{"formula": "V7Pd", "sg": "Im-3m, no. 229", "xc": "GGA-PBE", "theoretical density [g/cm^3]": 7.08, "ΔE vs. competing phases [meV/atom]": 7, "E_coh [eV/atom]": 5.24, "density of states at the Fermi energy [per eV per atom]": 0.99}
{"formula": "CsFeSnS4", "sg": "Cm, no. 8", "xc": "r2SCAN+rVV10", "theoretical density [g/cm^3]": 3.46, "ΔE vs. competing phases [meV/atom]": 131, "E_coh [eV/atom]": 3.79}
{"formula": "LiSnSe2", "sg": "P-3m1, no. 164", "xc": "r2SCAN+rVV10", "theoretical density [g/cm^3]": 5.32, "ΔE vs. competing phases [meV/atom]": 69, "E_coh [eV/atom]": 3.38, "density of states at the Fermi energy [per eV per atom]": 0.39}
{"formula": "Cs3ScO3", "sg": "C2/m, no. 12", "xc": "r²SCAN", "theoretical density [g/cm^3]": 4.67, "ΔE vs. competing phases [meV/atom]": 8, "E_coh [eV/atom]": 4.27}
{"formula": "pentasodium aluminate (Na5AlO4)", "sg": "Pmmn, no. 59", "xc": "GGA-PBE", "theoretical density [g/cm^3]": 2.42, "ΔE vs. competing phases [meV/atom]": -3, "E_coh [eV/atom]": 3.92}
{"formula": "Ta3BN", "sg": "Pnma, no. 62", "case": "spin-restricted", "xc": "r2SCAN+rVV10", "theoretical density [g/cm^3]": 15.17, "E_coh [eV/atom]": 8.20, "density of states at the Fermi energy [per eV per atom]": 0.355}
{"formula": "Ba(O2)3", "sg": "C2/c, no. 15", "xc": "r²SCAN", "theoretical density [g/cm^3]": 3.40, "ΔE vs. competing phases [meV/atom]": 76, "E_coh [eV/atom]": 3.56}
{"formula": "disilver carbonate (Ag2CO3)", "sg": "Cmcm, no. 63", "xc": "optB86b-vdW", "theoretical density [g/cm^3]": 5.85, "ΔE vs. competing phases [meV/atom]": 29, "measured": "Ag2CO3 (P21/m): density 6077 kg/m³ (298 K)"}
{"formula": "Ca4Y2Mg3Al9", "sg": "R-3m, no. 166", "case": "spin-restricted", "xc": "r²SCAN", "theoretical density [g/cm^3]": 2.73, "E_coh [eV/atom]": 3.34, "density of states at the Fermi energy [per eV per atom]": 0.45}
{"formula": "NaCuFeF6", "sg": "C2/c, no. 15", "xc": "GGA-PBE", "theoretical density [g/cm^3]": 3.73, "E_coh [eV/atom]": 3.90}
{"formula": "LiSc2Ir", "sg": "Fm-3m, no. 225", "xc": "GGA-PBE", "theoretical density [g/cm^3]": 6.86, "ΔE vs. competing phases [meV/atom]": -74, "E_coh [eV/atom]": 4.95, "density of states at the Fermi energy [per eV per atom]": 0.62}
{"formula": "Ta2Os4IrSiB2", "sg": "P4/mbm", "xc": "GGA-PBE", "theoretical density [g/cm^3]": 17.48, "ΔE vs. competing phases [meV/atom]": -15, "E_coh [eV/atom]": 7.92, "density of states at the Fermi energy [per eV per atom]": 0.22}
{"formula": "LuZrNi2P2", "sg": "P6_3/mmc, no. 194", "xc": "r²SCAN", "theoretical density [g/cm^3]": 8.07, "ΔE vs. competing phases [meV/atom]": -2, "E_coh [eV/atom]": 5.62, "density of states at the Fermi energy [per eV per atom]": 0.25}
{"formula": "Ta3Re3SiB2", "sg": "P-62m, no. 189", "xc": "r²SCAN", "theoretical density [g/cm^3]": 15.90, "ΔE vs. competing phases [meV/atom]": 106, "E_coh [eV/atom]": 7.58, "density of states at the Fermi energy [per eV per atom]": 0.13}
{"formula": "Mn3Ir3Ge2B", "sg": "P-6, no. 174", "xc": "r²SCAN", "theoretical density [g/cm^3]": 11.88, "ΔE vs. competing phases [meV/atom]": 40, "E_coh [eV/atom]": 5.39, "density of states at the Fermi energy [per eV per atom]": 0.29}
{"formula": "Li3Bi", "sg": "P63/m", "xc": "r²SCAN", "theoretical density [g/cm^3]": 3.51, "ΔE vs. competing phases [meV/atom]": 104, "E_coh [eV/atom]": 2.28, "measured": "Li3Bi (Fm-3m): density 5.06 g/cm³"}
{"formula": "ikaite (CaCO3·6H2O)", "xc": "r2SCAN+rVV10", "theoretical density [g/cm^3]": 1.93, "ΔE vs. competing phases [meV/atom]": -4, "E_coh [eV/atom]": 4.14, "measured": "density 1.831 g/cm³ (ikaite, X-ray density from cell)"}
{"formula": "Fe2O(PO4)", "sg": "I4_1md, no. 109", "xc": "r2SCAN+U", "theoretical density [g/cm^3]": 4.11, "measured": "Fe2O(PO4) (α, Pnma): density 4.039 g/cm³ (single crystal)"}
{"formula": "LiV4O5", "sg": "I4/m, no. 87", "xc": "r2SCAN+U", "theoretical density [g/cm^3]": 5.08, "density of states at the Fermi energy [per eV per atom]": 0.404}
{"formula": "AsTeI", "sg": "P3m1", "xc": "r2SCAN+rVV10", "theoretical density [g/cm^3]": 5.72, "ΔE vs. competing phases [meV/atom]": -31, "E_coh [eV/atom]": 2.46}
{"formula": "lanthanum vanadium trioxide (LaVO3)", "sg": "Imma, no. 74", "xc": "r2SCAN+U", "theoretical density [g/cm^3]": 6.53}
{"formula": "Tl2HgTe2", "sg": "Ibam", "xc": "r2SCAN+rVV10", "theoretical density [g/cm^3]": 8.17, "ΔE vs. competing phases [meV/atom]": 53, "E_coh [eV/atom]": 2.32}
{"formula": "KTl2CuO2", "sg": "Pnnm, no. 58", "xc": "r2SCAN+rVV10", "theoretical density [g/cm^3]": 6.87, "ΔE vs. competing phases [meV/atom]": 39, "E_coh [eV/atom]": 3.43}
{"formula": "NbTc3", "sg": "Fm-3m, no. 225", "xc": "r²SCAN", "theoretical density [g/cm^3]": 10.58, "ΔE vs. competing phases [meV/atom]": 189, "E_coh [eV/atom]": 6.33, "density of states at the Fermi energy [per eV per atom]": 1.29}
{"formula": "CuMo6Se8 Chevrel phase", "xc": "r²SCAN", "theoretical density [g/cm^3]": 6.84, "ΔE vs. competing phases [meV/atom]": 62, "E_coh [eV/atom]": 4.39, "density of states at the Fermi energy [per eV per atom]": 0.65}
{"formula": "LiSbSiO5", "sg": "C2/c", "xc": "r²SCAN", "theoretical density [g/cm^3]": 4.24, "E_coh [eV/atom]": 5.16}
{"formula": "TlBa2TaO6", "sg": "Fm-3m", "xc": "GGA-PBE", "theoretical density [g/cm^3]": 8.16, "ΔE vs. competing phases [meV/atom]": -7, "E_coh [eV/atom]": 5.66}
{"formula": "KCa7", "sg": "Im-3m, no. 229", "xc": "r²SCAN", "theoretical density [g/cm^3]": 1.46, "ΔE vs. competing phases [meV/atom]": 101, "E_coh [eV/atom]": 1.83, "density of states at the Fermi energy [per eV per atom]": 1.24}
{"formula": "RbCdAs", "sg": "P6_3/mmc, no. 194", "xc": "r²SCAN", "theoretical density [g/cm^3]": 4.67, "ΔE vs. competing phases [meV/atom]": 13, "E_coh [eV/atom]": 2.09}
{"formula": "Cs2Co2O5", "sg": "R3m, no. 160", "xc": "r2SCAN+U", "theoretical density [g/cm^3]": 4.01, "ΔE vs. competing phases [meV/atom]": 111}
{"formula": "Lu2Os3Ir", "sg": "P63/mmc", "xc": "r²SCAN", "theoretical density [g/cm^3]": 17.81, "ΔE vs. competing phases [meV/atom]": 0, "E_coh [eV/atom]": 7.23, "density of states at the Fermi energy [per eV per atom]": 0.80}
{"formula": "L12 ScGa3", "xc": "r²SCAN", "theoretical density [g/cm^3]": 6.25, "ΔE vs. competing phases [meV/atom]": -45, "E_coh [eV/atom]": 3.65, "density of states at the Fermi energy [per eV per atom]": 0.43}